Computed values

r2SCAN+rVV10 run on 5-layer stack of BN in Ab Bc Ab Bc Ca stacking, sites lettered from the bottom, anions in capitals (remark: not checked against measurements) finished: E_CBM(M) − E_vac (top side) = -1.035 eV, layer-resolved CBM weight (layer 1, numbered bottom to top) = 0.00 %, layer-resolved CBM weight (layer 2, numbered bottom to top) = 9 %, layer-resolved CBM weight (layer 3, numbered bottom to top) = 22 %, layer-resolved CBM weight (layer 4, numbered bottom to top) = 37 %, layer-resolved CBM weight (layer 5, numbered bottom to top) = 31 %
HSE06 on r2SCAN+rVV10 geometries run on 5-layer stack of WSe2 in AbA BcB AbA BaB CbC stacking, sites lettered from the bottom, anions in capitals (remark: not checked against measurements) finished: E_CBM(0.53 Γ→K) − E_vac (top side) = -3.557 eV, layer-resolved CBM weight (layer 1, numbered bottom to top) = 5 %, layer-resolved CBM weight (layer 2, numbered bottom to top) = 14 %, layer-resolved CBM weight (layer 3, numbered bottom to top) = 34 %, layer-resolved CBM weight (layer 4, numbered bottom to top) = 32 %, layer-resolved CBM weight (layer 5, numbered bottom to top) = 14 %
HSE06 on r2SCAN+rVV10 geometries run on 5-layer stack of MoS2 in AbA BcB CaC BcB CbC stacking, sites lettered from the bottom, anions in capitals (remark: not checked against measurements) finished: CBM at K vs. vacuum (top surface) = -4.265 eV, layer-resolved CBM weight (layer 1, numbered bottom to top) = 100 %, layer-resolved CBM weight (layer 2, numbered bottom to top) = 0.00 %, layer-resolved CBM weight (layer 3, numbered bottom to top) = 0.00 %, layer-resolved CBM weight (layer 4, numbered bottom to top) = 0.00 %, layer-resolved CBM weight (layer 5, numbered bottom to top) = 0.00 %
r2SCAN+rVV10 run on a 5-layer stack of MoSe2 in AbA CaC AbA CaC AbA stacking, sites lettered from the bottom, anions in capitals (remark: not checked against measurements) finished: E_CBM(0.56 Γ→K) − E_vac (top side) = -4.154 eV, layer-resolved CBM weight (layer 1, numbered bottom to top) = 8 %, layer-resolved CBM weight (layer 2, numbered bottom to top) = 28 %, layer-resolved CBM weight (layer 3, numbered bottom to top) = 29 %, layer-resolved CBM weight (layer 4, numbered bottom to top) = 28 %, layer-resolved CBM weight (layer 5, numbered bottom to top) = 8 %
HSE06 on r2SCAN+rVV10 geometries run on a 5-layer stack of WS2 in AbA CaC AbA BcB CbC stacking, sites lettered from the bottom, anions in capitals (remark: not checked against measurements) finished: CBM at K vs. vacuum (top surface) = -3.902 eV, layer-resolved CBM weight (layer 1, numbered bottom to top) = 0.00 %, layer-resolved CBM weight (layer 2, numbered bottom to top) = 100 %, layer-resolved CBM weight (layer 3, numbered bottom to top) = 0.00 %, layer-resolved CBM weight (layer 4, numbered bottom to top) = 0.00 %, layer-resolved CBM weight (layer 5, numbered bottom to top) = 0.00 %